Computed values

lead iodide, atomically thin sheet | HSEsol | theoretical minimum direct band gap: 3.566 eV
c-hafnium oxide | DFT (PBE) | theoretical band gap: 3.84 eV; vs measured: HfO2 (amorphous): band gap = 5.7 eV (electron energy loss spectroscopy)
indium monoselenide, atomically thin sheet, bilayer, 180° twist, Se on top of In | r2SCAN+rVV10 | theoretical minimum direct band gap: 1.556 eV
indium(III) telluride, atomically thin sheet, 2L, parallel, top-layer Te over bottom-layer In | r2SCAN+D3(BJ) | electronic DOS in a window of about ±0.2 eV centered on the Fermi energy: 0.435 states/eV per atom
trigonal ZrWSSe3 (#164), (2+2) SL | optB88-vdW (remark: doubtful: it includes the strain energy of another functional's geometry) | enthalpy of formation: -0.94 eV/atom
monoclinic TiTaWVC2 (#6), (1+1) SL | r2SCAN meta-GGA | enthalpy of formation: -0.58 eV/atom
monoclinic SiGeN2O (#8), (2+2) SL | PBE0@PBE | theoretical band gap: 5.85 eV
rhombohedral ordered Na0.5Li0.5TaO3 (#146) | MACE-MPA-0+D3(BJ) (machine-learned potential) | enthalpy of formation: -2.87 eV/atom
orthorhombic Zr2Mo (#69) | SevenNet-0 (machine-learned potential) | mean atomic volume: 20.4 Å3/atom
trigonal HfMoCN (#164), (2+2) SL | DFT-LDA (remark: doubtful: it includes the strain energy of another functional's geometry) | enthalpy of formation: -0.66 eV/atom
ordered GaSe0.5S0.5, atomically thin sheet, 2L, parallel, top-layer Se over bottom-layer S | r2SCAN meta-GGA (remark: doubtful) | valence band maximum below the vacuum level: 6.31 eV
WSeTe, atomically thin sheet, bilayer, 180° twist, Te on top of W | DFT-LDA (remark: doubtful) | electron affinity: 4.43 eV
ZrSSe, sheet, two layers, turned 180°, Se over Zr | r2SCAN meta-GGA (remark: doubtful) | valence band maximum below the vacuum level: 6.00 eV
GeBiSbTe4, sheet, two layers, turned 180°, Te over Te | rev-vdW-DF2 | a: 4.274 angstrom | mean nearest-neighbour distance: 3.003 angstrom | thickness d from the bottommost to the topmost atom: 26.43 angstrom | interlayer separation d (center to center): 15.20 angstrom
monoclinic ordered Sn0.5Ge0.5P0.5As0.5 (#8) | DFT (PBEsol) | electronic DOS in a window of about ±0.4 eV centered on the Fermi energy: 0.271 states/eV per atom
monoclinic ordered Mg0.25Cd0.5Zn0.25Te (#8) | PET-OMat-S (machine-learned potential) | mean atomic volume: 34.1 Å3/atom
CoO2, sheet, two layers, parallel, O over O | LDA+U | valence band maximum below the vacuum level: 8.54 eV
molybdenum diselenide, atomically thin sheet | vdW-DF | electron affinity: 4.02 eV
molybdenum disulfide, atomically thin sheet | HSE06 hybrid DFT | electron affinity: 4.08 eV
indium monotelluride, atomically thin sheet, bilayer, 0° twist, Te atop Te | r2SCAN+rVV10 | electron affinity: 3.92 eV
Mg2SeS (P4/nmm), 4 + 4 superlattice | DFT (PBE) | mean atomic volume: 19.9 Å3/atom
Heusler LiAg2Sn (#225) | DFT (PBEsol) | enthalpy of formation: -0.26 eV/atom
orthorhombic ordered CsI0.5Br0.5 (#47), (3+3) SL | PET-OMat-S (machine-learned potential) | mean atomic volume: 46.9 Å3/atom
triclinic ordered CoNiSi0.5Ge1.5 (#1), (2+2) SL | r2SCAN meta-GGA | electronic DOS in a window of about ±0.4 eV centered on the Fermi energy: 0.322 states/eV per atom
Li4GaBSb2 (R-3m), 1 + 1 superlattice | HSE06 hybrid DFT | theoretical band gap: 0.00 eV
LuTlPI, atomically thin sheet | rev-vdW-DF2 | a: 4.050 angstrom | mean nearest-neighbour distance: 2.861 angstrom | thickness d from the bottommost to the topmost atom: 5.199 angstrom
tetragonal AgCuIn2Se2S2 (#81), (2+2) SL | DFT (PBE) | mean atomic volume: 25.2 Å3/atom
orthorhombic Ti2SiPb (#47) | DFT-LDA (remark: doubtful: the cell's symmetry or starting geometry may have kept it from a lower structure) | enthalpy of formation: -0.18 eV/atom
tetragonal NiPtFe2 (#123), (2+2) SL | DFT (PBE) | largest single-site spin moment (m_max): 2.859 μ_B
trigonal ordered Cd0.75Hg0.25Se0.25S0.25Te0.5 (#156), (1+1) SL | Stillinger-Weber (force field) | mean atomic volume: 29.9 Å3/atom
MoSTe (R3m) | DFT-LDA | electron band mass: 0.47 m0
monoclinic Pb3CdSe4 (#12) | GFN1-xTB (tight binding) | bulk modulus B: 72 GPa